Q: What does r²SCAN+rVV10 give for the band of the Mo-O stretch of O bonded to Mo and Si (mixed with the Si-O stretch of O bonded to Mo and Si; one mode per cell) at the reacting site after the step O-MoCl4* + H2O → O-MoCl3(OH)* + HCl (earlier: MoCl5 binds at O-H and loses Cl as HCl) on α-cristobalite SiO2(101) surface with 4.9 single silanol groups per nm² (simulation cell of 1.6 nm²) (remark: the product may have lower forms)?
A: The mean length of the bonds involved in the stretch is 1.807 Å, the Cartesian spring constant between the bonded atoms along the internuclear axis is 26.8 eV/Å² and the fraction of the band's vibrational character from the assigned motion is 36 %.